Simulation summary

compound & symmetry & case & method & result \\
\hline
tetragonal Al2 In5 Sb7 & I$\bar{4}$m2 & cell parameters taken from Ga$_5$Al$_2$Sb$_7$ & r2SCAN & average nearest-neighbor distance 2.654 Å; average of the 4 shortest interatomic distances from the In site 2.696 Å \\
orthorhombic CBr$_3$F (tribromofluoromethane) & Pnma & - & r2SCAN+D3(BJ) & formation energy per atom -0.50 eV/atom \\